- Cs5LiSbAs (R3m, #160): hybrid DFT (HSE06) atomic volume 44 Å3/atom